Computed values

Silicon at the oxygen position (site 1 of 3) in gamma-trititanium pentoxide (sublattice concentration 1/20) was studied in r2SCAN, where its electronic DOS in a window of about ±0.4 eV centered on the Fermi energy equals 0.579 states/eV per atom.

A neutral interstitial carbon atom in tetragonal In4Pd2Rh in I4/mmm (28-atom host supercell) was studied in LDA, where its electronic DOS in a window of about ±0.4 eV centered on the Fermi energy equals 0.463 states/eV per atom.

triclinic BiIn10Au4 in P-1 was studied in LDA, where its electronic DOS in a window of about ±0.4 eV centered on the Fermi energy equals 0.370 states/eV per atom.

trigonal Nb7HfC6Si2 in P3m1 was studied in r2SCAN, where its electronic DOS in a window of about ±0.4 eV centered on the Fermi energy equals 0.390 states/eV per atom.

Pb substituting for Al (5-fold site) in Ba2MgAl3Ge4 in C222 (1 in 9) was studied in r2SCAN, where its electronic DOS in a window of about ±0.4 eV centered on the Fermi energy equals 0.285 states/eV per atom.

Within PBEsol, a neutral Si vacancy in Cr6InSi in Pm-3 (32-atom cell) is found to have an electronic DOS in a window of about ±0.4 eV centered on the Fermi energy of 0.748 states/eV per atom.

Neutral antisite silicon on the platinum sublattice (site 4 of 4) in monoclinic Pd3Pt4TiSi8 in Pm (32-atom host supercell) was studied in PBEsol, where its electronic DOS in a window of about ±0.4 eV centered on the Fermi energy equals 0.396 states/eV per atom.

Within r2SCAN+SOC, Sr5Pt2Sn in I4/mcm is found to have an electronic DOS in a window of about ±0.4 eV centered on the Fermi energy of 0.547 states/eV per atom.